Calculated properties

Formula	Symmetry	Case	Theory	Remark	Result
ZrSn2S5Se	Cm	sheet, 2 layers	r²SCAN	-	electron effective mass m* 1.02 m_e
ordered W0.25Mo0.75P1.5Sb0.25As0.25	Cm	-	r2SCAN+rVV10	doubtful: it includes the strain energy of another functional's geometry	formation energy per atom -0.4 eV atom⁻¹
PtPd3	P-6m2	(11-20) surface, 6.8 Å film	EAM (force field)	-	E_surf 2.0 J m-2
AuScBa2O6	Fm-3m	N_O defect, 1 in 24	r²SCAN	-	total spin magnetic moment of the cell 1 μB; largest atomic spin magnetic moment 0.714 μB
HfS3	P21/m	-	vdW-DF2	-	formation energy per atom -1.4 eV atom⁻¹
ordered SrAl0.5In0.5Bi2	Pmma	-	rSCAN	doubtful: it includes the strain energy of another functional's geometry	formation energy per atom -0.4 eV atom⁻¹
GaSr2SbP	P2_1/m	(1 0 0) surface, 13.9 Å film	HSE	-	DOS within ~0.2 eV of EF 0.311 states/eV per atom
Al6RhIr5	Cmmm	-	MS-B86bl	-	DOS within ~0.4 eV of EF 0.305 states/eV per atom